Q: What does r2SCAN meta-GGA give for BeCd3S2Te2 (space group R3m)?
A: The lattice parameter a is 4.229 Å, the unit-cell parameter c is 41.78 Å, the density ρ is 5.124 g cm⁻³ and the ⟨d_NN⟩ is 2.455 Å.